First-principles data

ruthenium thermal ALD on the Ru(0001) surface by alternating Ru₃(CO)₁₂ and HCHO pulses, doses: 10 Pa for 2 s then 100 Pa for 10 s, with 5 s purges by a mean-field microkinetic model on r²SCAN+rVV10//rev-vdW-DF2 (worse than guessing on published processes) (remark: this model missed its lab check; the model has no sink for the precursor's carbon, so any that stays limits growth; no growth of Ru, with solid C favoured; that may be false, as this functional puts deposition too far uphill) -> net GPC (Ru, 100 °C) 0.00 atoms/nm²